compound	space group	theory	result
rubidium beryllium phosphate	Pna2_1, #33	r2SCAN	effective electron mass in the b direction 0.51 m₀; electron effective mass along c 0.52 m₀; electron effective mass along [100] 0.56 m₀
Mo2AlBi3O12	C2/c, #15	r2SCAN	electron effective mass m_e* at 6° from c 2.4 m₀; conduction-band effective mass 6° off the bc-plane normal 6.3 m₀; effective electron mass in the b direction 19 m₀